First-principles data

Interstitial F at the Si core of the 90° Shockley partial in silicon carbide (SiC) in F-43m (Burgers vector 1/6⟨112⟩, line along ⟨110⟩, glide plane (111), core structure: glide set, with the double-period reconstruction, one defect per 12.3 Å of line) was studied in HSE06 on r2SCAN geometries (remark: not checked against measurements), where its most stable charge state at the dislocation core with the Fermi level at mid-gap equals 1 e, its most stable charge state in the bulk with the Fermi level at mid-gap equals 1 e, its (+1/-1) transition level above the bulk valence band maximum for the defect at the dislocation core equals 2.06 eV and its (+1/-1) transition level above the bulk valence band maximum for the defect in bulk material equals 1.15 eV. Co interstitial in a-In2O3 (Fermi level at mid-gap) was studied in PBEsol on r2SCAN geometries (remark: not checked against measurements; a learned potential made the glass; an electronic state is unsure), where its most stable charge state equals 3 e.